First-principles data

| Crystal | Space group | Case | Functional | Remark | Result |
|---|---|---|---|---|---|
| BeZnI₂Br₂ | C2, #5 | - | r²SCAN+D3(BJ) | - | calculated VBM–CBM gap 4.14 eV |
| Mg₂PbSiSb₄ | I4̄, #82 | +1.6% (001) biaxial strain | DFT-PBEsol | - | atomic volume 33.1 Å³ per atom |
| SrRu2SiGe | I4mm | - | hybrid DFT (HSE06) | - | calculated VBM–CBM gap 0.00 eV |
| B4P3Sb | Amm2 | - | DFT (r2SCAN) | without LO-TO splitting | highest optical phonon frequency at Γ 785 cm^-1 |
| HfReSn2S8 | C2/m | - | DFT-PBEsol | without LO-TO splitting | highest optical phonon frequency at Γ 357 cm^-1 |
| SrAg2Ga | R-3m | +1.6% uniaxial strain along [1-100] | DFT-PBEsol | - | atomic volume 23.8 Å³ per atom |
| YBi₃O₂S₄ | Cm, #8 | - | SevenNet-0 (machine-learned potential) | - | ΔEf -1.09 eV per atom |
| Ra₂SrSeS₂ | C2/c, #15 | - | DFT-PBEsol | - | mean electronic dielectric constant ε∞ 5.051; n_avg (long-wavelength limit, mean over directions) 2.247 |
| CsNbCl₆ | R3̄, #148 | - | hybrid DFT (HSE06) | doubtful: two programs disagree under PBEsol | atomic volume 32.6 Å³ per atom |
| Y₂NBi | P4/nmm, #129 | -1% (110) biaxial strain | DFT (r2SCAN) | - | (110) out-of-plane strain 0.264 % |
| Mg₂BN₂Br | C2/c, #15 | pressurized to 8 GPa | B3LYP | - | calculated VBM–CBM gap 5.38 eV |
| Nb₂Ru | P3̄m1, #164 | - | r²SCAN+rVV10 | - | DOS near EF (about ±0.2 eV) 0.423 states/eV per atom |